Crystal, Symmetry, Case, Theory, Remark, Magnetic moment per atom [μ_B/atom]
SnFe6Ge, P4/mmm, lattice parameters set to Fe6AlGe values, vdW-DF-cx+SOC, -, 1.57
ZnCuEu2, R3m, -, rVV10, -, 3.67
VCrBa2SO5, I4mm, lattice parameters set to Ba2CrNbSO5 values, AM05, -, 0.30
Fe2PbO4, Fd-3m, -, DFT-r2SCAN, not the ground state, 1.41